First-principles data

PBE run on (001) c-titanium disulphide surface, 9.6 Å thin film finished: E_vac − E_CBM = 5.74 eV
PBEsol run on (11-20) BeZn₃S₃Se surface (#160), 9.4 Å thin film finished: E_vac − E_CBM = 3.50 eV
HSE06@PBE run on HfZrS₄ (#10), isolated sheet, N = 3 layers finished: E_vac − E_CBM = 4.96 eV
PBEsol run on cadmium(II) selenide, (10-10) slab, ~15 Å thick finished: E_vac − E_CBM = 4.68 eV
HSEsol run on (11-20) La₂FeAlO₆ surface (#148), 11.1 Å thin film (remark: not the ground state) finished: E_vac − E_CBM = 3.39 eV
LDA run on GaAlTe₂ (#156), isolated sheet, N = 3 layers (remark: doubtful) finished: E_vac − E_CBM = 4.30 eV
PBE run on GeSb₂Se₂Te₂ (#160), isolated sheet, N = 2 layers (remark: doubtful) finished: E_vac − E_CBM = 4.31 eV
PBE run on (010) Ga₂AlPAs₂ surface (#44), 4.0 Å thin film finished: E_vac − E_CBM = 3.54 eV
PBE+D2 run on beta-zirconium chloronitride, isolated sheet, N = 2 layers finished: E_vac − E_CBM = 4.77 eV
HSE06@PBE run on K3GaP2 (C2/c), (110) surface, 21.8 Å film finished: E_vac − E_CBM = 2.22 eV
r2SCAN run on Ba2SnPbO6 (I4/m), (100) surface, 8.9 Å film finished: E_vac − E_CBM = 5.26 eV
r2SCAN run on (010) TlBS₃ surface (#14), 17.6 Å thin film finished: E_vac − E_CBM = 2.78 eV
r2SCAN+D3(BJ) run on (100) InAlP₂ surface (#115), 18.0 Å thin film finished: E_vac − E_CBM = 4.16 eV
PBE run on (11-20) PbCdTe₂ surface (#166), 9.0 Å thin film finished: E_vac − E_CBM = 4.06 eV
PBE run on (010) Al₃P₂As surface (#44), 11.7 Å thin film finished: E_vac − E_CBM = 4.40 eV
HSE06@PBE run on CaPbTe2, (11-20) film, about 9 Å thick ({110} on the underlying cubic axes), with S for the outermost Te finished: E_vac − E_CBM = 2.81 eV
r2SCAN+D3(BJ) run on (010) In₂GaAs₂Sb surface (#44), 19.3 Å thin film finished: E_vac − E_CBM = 4.10 eV
r2SCAN+D3(BJ) run on TiPt₂S₂Se₄ (#8), isolated sheet, N = 2 layers (remark: doubtful) finished: E_vac − E_CBM = 5.29 eV
PBE+D3(BJ) run on 1T-HfS2 (P-3m1), sheet, 3 layers finished: E_vac − E_CBM = 5.23 eV
HSE06@PBE run on anhydrite II (anhydrous calcium sulfate), (100)-oriented surface, 3.5 Å thin film finished: E_vac − E_CBM = 1.61 eV
PBEsol run on (110) zinc-blende indium monobismuthide surface, 7.3 Å thin film finished: E_vac − E_CBM = 4.17 eV
HSE06@PBE run on AlN (F-43m), (110) surface, 9.3 Å film finished: E_vac − E_CBM = 2.72 eV; vs expt.: AlN (wurtzite, P63mc): electron affinity 1.9 eV (298 K)
PBE run on (010) CdHgZnS₃ surface (#8), 8.1 Å thin film finished: E_vac − E_CBM = 4.47 eV
PBE run on (11-20) Cd₂Zn₃S₃Te₂ surface (#160), 6.3 Å thin film finished: E_vac − E_CBM = 3.81 eV